DFT results

1. Ba2AsI in No. 166: r²SCAN+rVV10 volume 41 Å³/atom